DFT results

DFT-r2SCAN predicts that CoNi2 in No. 63 has a V/N of 11 A^3/atom.